{"formula": "cathodic half-reaction [WO2F3(OH)]²⁻ + e⁻ → [WO2F3(OH)]³⁻ in aqueous medium", "xc": "ωB97M-V/C-PCM//B3LYP-D4 with no outer waters and a literature proton hydration energy", "remark": "the same calculation in ωB97M-V/SMD missed its lab check", "standard reduction potential vs SHE [V]": -2.35}
{"formula": "red copper oxide", "sg": "Pn-3m", "case": "Cl_{O}-Cl_{O}, lowest-energy configuration for each charge state", "xc": "hybrid DFT (HSE06)", "remark": "the supercell may bias an open shell's anisotropy; it may have changed its form; not checked against measurements", "transition level above the valence band top at a hydrostatic volume change of +1.5% (+1/0) [eV]": 1.173, "transition level above the valence band top at +2% biaxial strain in the (001) plane in the most favourable orientation (+1/0) [eV]": 0.937}
{"formula": "aqueous conversion of [LaF2(OH)(H2O)5] (distorted square antiprismatic, singlet) to [LaF2(OH)(H2O)3] (octahedral, singlet)", "case": "balanced with H2O(l)", "xc": "r2SCAN-D4/SMD//B3LYP-D4 with no outer waters", "remark": "not checked against measurements", "standard Gibbs energy change at 25 °C [kJ/mol]": -12.7}
{"formula": "Pt2Si", "sg": "I4/mmm", "case": "free-standing 1.89 nm thick (001) film, 13 atomic layers, both faces Si-terminated", "xc": "RPBE on rescaled r2SCAN geometries", "remark": "not checked against measurements", "excess energy over the bulk crystal (0 K, surplus atoms referred to diamond Si) [eV/atom]": 0.085, "excess energy per nominal surface area (0 K, surplus atoms referred to diamond Si) [J/m²]": 0.81}